First-principles data

With DFT (r2SCAN), we obtain for BaPtSi<sub>3</sub> (space group I4mm, No. 107) a mean atomic volume of 19.7 Å3/atom.

Calculations on LiAgGa2O4 (space group P63/mmc) with DFT (r2SCAN) yield a ρ of 6.38 g/cm³, an E<sub>compound</sub> − E<sub>competing</sub> phases of 21 meV atom⁻¹ and a cohesive energy per atom of 4.48 eV per atom.

Calculations on MoGa2 (space group Cmcm) with DFT (r2SCAN) yield a formation energy per atom of -0.18 eV per atom.

With r²SCAN+rVV10, we obtain for LiThSnP<sub>3</sub> (space group P-3m1, No. 164) a ρ of 5.09 g/cm³, an E<sub>compound</sub> − E<sub>competing</sub> phases of 149 meV atom⁻¹ and a cohesive energy per atom of 4.39 eV per atom.

Calculations on TaNi2Pt (space group Pmn21) with DFT (r2SCAN) yield a shear modulus of 92 GPa and a Young's modulus (Y) of 247 GPa.

With DFT (r2SCAN), we obtain for RbHf8Nb3N12 (space group P-6m2) a Wulff area ratio A<sub>hkl</sub>/A<sub>total</sub> for the dominant form of 83 %, an elongation of the crystal's equilibrium form of 1 and a sphericity of the Wulff shape of 0.45.

With r²SCAN+rVV10, we obtain for Hf<sub>2</sub>GaAs<sub>3</sub> (space group P-4m2, No. 115) a ρ of 9.85 g/cm³, an E<sub>compound</sub> − E<sub>competing</sub> phases of 94 meV atom⁻¹, a cohesive energy per atom of 5.10 eV per atom and a density of states at the Fermi level of 0.29 per eV per atom.

Calculations on Zn<sub>3</sub>Ge<sub>5</sub>Re<sub>4</sub>O<sub>6</sub>N<sub>10</sub> (space group R3m, No. 160) with DFT (r2SCAN) yield an electronic contribution to the dielectric constant from r2SCAN of 7.15.

Calculations on cooperite (platinum(II) sulfide) with r²SCAN+rVV10 yield a ρ of 10.22 g/cm³, an E<sub>compound</sub> − E<sub>competing</sub> phases of -104 meV atom⁻¹ and a cohesive energy per atom of 5.08 eV per atom. Experimentally, PtS (P42/mmc) has a density of 10.1 g/cm³ and a cohesive energy of 921 kJ/mol (heats of formation).

Calculations on NaAlSnP<sub>2</sub> (space group Pnma, No. 62) with r²SCAN+rVV10 yield a ρ of 3.29 g/cm³, an E<sub>compound</sub> − E<sub>competing</sub> phases of 68 meV atom⁻¹ and a cohesive energy per atom of 3.55 eV per atom.

With DFT (r2SCAN), we obtain for MgTlAs (space group P2<sub>1</sub>/m, No. 11) a mean atomic volume of 25.6 Å3/atom.

With r²SCAN+rVV10, we obtain for orpiment (arsenic trisulfide) a ρ of 3.46 g/cm³, an E<sub>compound</sub> − E<sub>competing</sub> phases of -27 meV atom⁻¹ and a cohesive energy per atom of 3.24 eV per atom. Experimentally, As2S3 (P21/c) has a density of 3.48 g/cm³ (orpiment, specific gravity). Experimentally, As2S3 (phase not stated) has a cohesive energy of 3.32 eV per atom (heats of formation).

With DFT (r2SCAN), we obtain for a Mg<sub>3</sub>Al<sub>2</sub>Si<sub>3</sub>N<sub>8</sub>(001) slab (space group P2<sub>1</sub>, No. 4) (remark: on (001), C nearest to Mg, H to N) a r2SCAN activation energy for CH<sub>4</sub> dissociation from the gas phase of 0.18 eV, a DFT-r2SCAN reaction barrier for CH<sub>4</sub> dissociation from the adsorbed molecular precursor of 0.47 eV and a r2SCAN transition-state energy for CH<sub>4</sub> dissociation of 0.18 eV.

Calculations on Zr<sub>3</sub>Au<sub>2</sub>C<sub>2</sub> (space group R-3m, No. 166) with DFT (r2SCAN) yield a formation energy per atom of -0.81 eV per atom.

With r²SCAN+U, we obtain for Ni3SiO5 (space group C2/m) a formation energy per atom of -1.82 eV per atom.

With revTPSS, we obtain for Hf5ZrS8 (space group Cm) a calculated band gap of 0.00 eV.

Calculations on PbSn2Te4 (space group R-3m) with r²SCAN+rVV10 yield a net magnetization of 0.00 Bohr magnetons per atom.

With DFT (r2SCAN), we obtain for Ba4Ca8H21F3 (space group P-62m) a ρ of 3.06 g/cm³, an E<sub>compound</sub> − E<sub>competing</sub> phases of 60 meV atom⁻¹ and a cohesive energy per atom of 3.17 eV per atom.

With DFT (r2SCAN), we obtain for HgAl2S3 (space group P-3m1) a formation energy per atom of -1.00 eV per atom.

With DFT (r2SCAN), we obtain for Th<sub>7</sub>UCo<sub>4</sub>Si<sub>10</sub> (space group Amm2, No. 38) a mean atomic volume of 20.9 Å3/atom.

Calculations on TcBe4Si (space group F-43m) with DFT (r2SCAN) yield a net magnetization of 0.00 Bohr magnetons per atom.

Calculations on boron oxide (space group P-6, No. 174) (spin polarization neglected) with DFT (r2SCAN) yield a formation energy per atom of -2.50 eV per atom. Experiment gives B2O3 (phase not stated) a formation enthalpy of -1272.8 kJ/mol, or -2.6383 eV/atom (298 K).

With r²SCAN+rVV10, we obtain for Ca2CuGa2As3 (space group P-6m2) a net magnetization of 0.00 Bohr magnetons per atom.

Calculations on Ca<sub>4</sub>Y<sub>2</sub>GeSe<sub>5</sub> (space group C2/m, No. 12) with DFT (r2SCAN) yield a net magnetization of 0.00 Bohr magnetons per atom.

Calculations on cubic magnesium phosphide with r²SCAN+rVV10 yield a ρ of 2.08 g/cm³ and a cohesive energy per atom of 3.32 eV per atom. When Mg3P2 (Ia-3) is measured, the density is 2.02 g/cm³.

Calculations on Gd<sub>4</sub>Hf<sub>3</sub>O<sub>12</sub> (space group R3, No. 146) with DFT (r2SCAN) (remark: the magnetic order is undecided) yield a net magnetization of 0.00 Bohr magnetons per atom.

Calculations on K3La4InSe8 (space group R-3m) with r²SCAN+rVV10 yield a formation energy per atom of -1.96 eV per atom.

Calculations on a BaPdSe<sub>2</sub>(010) slab (space group Cmcm, No. 63) with DFT (r2SCAN) yield a surface energy γ of 0.42 J/m2.

Calculations on a MoB<sub>2</sub>O<sub>6</sub>(001) slab (space group C2, No. 5) (on: cation) with r²SCAN+U yield an adsorption energy of H<sub>2</sub>O at a cation site of -0.69 eV, an adsorption energy of NH<sub>3</sub> at a cation site of -1.15 eV and a ΔΔE_ads(H<sub>2</sub>O − NH<sub>3</sub>) at a metal/metalloid ion site of 0.46 eV.

Calculations on a Ti<sub>2</sub>CoAl<sub>3</sub>(103) slab (space group P4/mmm, No. 123) with DFT (r2SCAN) yield a surface energy γ of 1.94 J/m2.

Calculations on a Rh<sub>2</sub>SnTe(001) slab (space group P2<sub>1</sub>/m, No. 11) with RPBE yield a RPBE-calculated hydrogen adsorption energy ΔE_H* of -0.19 eV.

With the study of a defect (r²SCAN, against HSE06's band edges), we obtain for H in an interstitial position in YCu<sub>2</sub>ScTeSe<sub>3</sub> (space group Pm, No. 6) a formation energy of the defect with the Fermi level at mid-gap, under growth conditions that favour it of 1.20 eV.